Calculated properties

| Compound | Symmetry | Case | Functional | Remark | Result |
|---|---|---|---|---|---|
| clean Si(001)-2×1 | - | band of the symmetric Si-Cl stretch of Cl bonded to Si (mixed with the skeletal bend at SiH bonded to C and two Cl; one mode per cell) at the reacting site after the step SiH2Cl2(g) → SiHCl2* + H* (at the two atoms of one dimer (bare Si and bare C)), 2.4 nm² cell | rev-vdW-DF2 | the product may have lower forms | harmonic wavenumber 482 cm-1 |
| monoclinic HfO2 | - | F_O–H_i, charge -2, at a 4-fold site of O, C1 symmetry, local vibrational mode: the 2nd highest of 3 | PBEsol at r²SCAN's lattice | - | harmonic wavenumber 1378 cm-1 |
| α-Al2O3 | R-3c | C on O's site next to Ge on Al's site, charge -1, C1 symmetry, local vibrational mode: the highest of 2 | HSE06 at r²SCAN's lattice | its lab check passed, but had no case like this | harmonic wavenumber 1082 cm-1 |
| otherwise H-terminated Ge(110) | - | band of the symmetric Si-Cl stretch of Cl bonded to Si (one mode per cell) at the reacting site after the step SiH2Cl2(g) → SiHCl2* + H* (at two bonded surface atoms (bare Ge and bare Ge)), cell covering 1.4 square nanometres | rev-vdW-DF2 | the product may have lower forms | harmonic wavenumber 493 cm-1 |
| β-Si3N4(0001) with surface densities of 6.0 nm⁻² for NH2 and 6.0 nm⁻² for NH | - | band of the antisymmetric N-H stretch of weakly hydrogen-bonded NH2 bonded to Si (the lower in wavenumber of 2 such; one mode per cell) at the reacting site after the step Mo(CO)6 → Mo(CO)5* + CO, cell covering 1.5 square nanometres | r²SCAN+rVV10 | such values missed their lab check in r2SCAN+rVV10; the product may have lower forms | harmonic wavenumber 3600 cm-1; harmonic wavenumber with D in place of H 2653 cm-1 |
| wurtzite GaN | P63mc | interstitial N next to interstitial N, charge +2, Cs symmetry, local vibrational mode: the 2nd highest of 8 found about its light atoms, shared by the defect's N and N | PBEsol at r²SCAN's lattice | the defect has a further local mode, which wasn't calculated | harmonic wavenumber 1295 cm-1 |
| α-cristobalite SiO2(101) with 4.9 single silanols per nm² | - | band of the O-H stretch of weakly hydrogen-bonded OH bonded to Si (one mode per cell) at the reacting site after the step O-MoCl4* + H2O → O-MoCl3(OH)* + HCl (earlier: MoCl5 binds at O-H and loses Cl as HCl), 1.6 nm² cell | r²SCAN+rVV10 | such values missed their lab check in r2SCAN+rVV10; the product may have lower forms | harmonic wavenumber 3582 cm-1; harmonic wavenumber with D in place of H 2607 cm-1 |
| gaseous NH2⁺ | - | triplet, cation of: amino radical | ωB97X-D3(BJ) | - | harmonic wavenumber (mode 1 of 3 in ascending order) 713 cm-1; harmonic wavenumber (mode 2 of 3 in ascending order) 3228 cm-1; harmonic wavenumber (mode 3 of 3 in ascending order) 3483 cm-1 |
| 4H-SiC | - | Be_Si–O_i, 4H polytype, charge -2, Cs symmetry, local vibrational mode: the 2nd highest of 5, mostly of atoms other than the defect's O and Be | PBEsol at r²SCAN's lattice | - | harmonic wavenumber 996 cm-1 |
| gaseous SiOBr⁻ | - | singlet, anion of: bromooxosilicon | ωB97X-D3(BJ) | - | harmonic wavenumber (mode 1 of 3 in ascending order) 165 cm-1; harmonic wavenumber (mode 2 of 3 in ascending order) 297 cm-1; harmonic wavenumber (mode 3 of 3 in ascending order) 1176 cm-1 |
| pristine Ru(0001) | - | band of the antisymmetric deformation of CH3 bonded to three Ru (the lower in wavenumber of 2 such; one mode per cell) at the reacting site before the step Me* + H* → CH4 (earlier: CH4 dissociates at a bond to H), cell covering 1.0 square nanometres | DFT-PBEsol | such values missed their lab check in r2SCAN+rVV10 | harmonic wavenumber 1192 cm-1 |
| beta-Ga2O3 | - | Mg_Ga–H_i, charge 0, at a 6-fold site of Ga, C1 symmetry, local vibrational mode: the 2nd highest of 2, a bend or wag of H across its bond to O | RPBE at r²SCAN's lattice | - | harmonic wavenumber 1181 cm-1 |
| ZnO | - | Cu_Zn–H_i, charge +1, Cs symmetry, local vibrational mode: the 3rd highest of 4, a bend or wag of H across its bond to O | DFT-r2SCAN | - | harmonic wavenumber 668 cm-1; harmonic wavenumber (¹⁸O in place of ¹⁶O at an O 0.97 Å from the defect's H) 664 cm-1 |
| monoclinic ZrO2 | P21/c | Al on Zr's site next to interstitial H, charge -2, C1 symmetry, local vibrational mode: the highest of 3 | DFT-r2SCAN | - | harmonic wavenumber 1486 cm-1; harmonic wavenumber (72-site cell, one k-point) 1465 cm-1; harmonic wavenumber (D in place of the defect's H) 1066 cm-1 |